{"compound": "CsGdMo2O8", "space_group": "P2/c", "method": "r2SCAN", "Neel temperature [K]": 0.12, "mean field temperature [K]": 0.53, "Curie Weiss temperature [K]": -0.67, "magnon bandwidth [meV]": 0.044, "fastest magnon speed [km/s]": 0.027}